First-principles data

At the ωB97M-V//r²SCAN+rVV10 level, the etch step (*O)3Si(OH) + HF(g) + MeOH(g) → (*O)3SiF + CH3OH(g) + H2O(g) (HF replacing OH, with MeOH as the proton's relay) on a-SiO2 surface, OH coverage 4.1 nm⁻² (Si site with initial Si–O bond lengths of 1.59, 1.61, 1.64 and 1.65 Å, cell area 1.45 nm²) (remark: r2SCAN+rVV10 missed its lab check on barriers; a better way to the gas may need less; one patch of a glass that a learned potential made; one site of one small amorphous model; the surface is metastable, as it has a lower form) shows an overall barrier including desorption (largest rise from any state to a later one) of 1.22 eV.